Formula, Symmetry, lab value, Functional, Calculated least direct gap [eV]
pyrite-type platinum diantimonide, "Pa-3, cubic", smallest direct gap 0.4 eV, HSE06, 0.31
CaC2-type potassium dioxide, -, -, HSEsol, 2.50
alpha-MgH2, P42/mnm, -, r2SCAN+rVV10, 5.24
thallium selenoiodide, "P4/mnc, tetragonal", "band gap 1.86 eV (tetragonal, direct)", "HSE06, corrected for spin-orbit coupling", 2.00